1. reaction NH<sub>3</sub> + Al(OH)<sub>2</sub>(OAl(OH)<sub>2</sub>(H<sub>2</sub>O))(H<sub>2</sub>O) → Al(OH)<sub>2</sub>(NH<sub>2</sub>)(H<sub>2</sub>O) + Al(OH)<sub>3</sub>(H<sub>2</sub>O) in water, purely implicit solvation in pure water, undissociated molecules at 1 M: r²SCAN-D4/SMD//B3LYP-D4 (remark: checked against only a few measurements) Gibbs energy of reaction at 25 °C 16.5 kJ/mol
2. formation of Ge(OH)<sub>3</sub>(OOH) and SiH<sub>3</sub>(OH) from H<sub>2</sub>O<sub>2</sub> and Ge(OH)<sub>3</sub>(OSiH<sub>3</sub>) in aqueous solution, purely implicit solvation in pure water, undissociated molecules at 1 M: LC-ωPBE-D3(BJ)/SMD//B3LYP-D4 (remark: checked against only a few measurements) Gibbs energy of reaction at 25 °C 25.4 kJ/mol
3. solution-phase reaction H<sub>2</sub>O + Ge(OH)<sub>3</sub>(OGe(OH)<sub>3</sub>) → Ge(OH)<sub>4</sub> + Ge(OH)<sub>4</sub> (solvent: water), purely implicit solvation in pure water, undissociated molecules at 1 M: ωB97M-V/SMD//B3LYP-D4 (remark: checked against only a few measurements) Gibbs energy of reaction at 25 °C -7.4 kJ/mol, electronic energy of reaction 12.1 kJ/mol
4. formation of SnF(OH)<sub>3</sub> and Sn(OH)<sub>4</sub> from H<sub>2</sub>O and Sn(OH)<sub>3</sub>(OSnF(OH)<sub>2</sub>) in an aqueous medium, purely implicit solvation in pure water, undissociated molecules at 1 M: ωB97M-V/C-PCM//B3LYP-D4 (remark: checked against only a few measurements) Gibbs energy of reaction at 25 °C -5.7 kJ/mol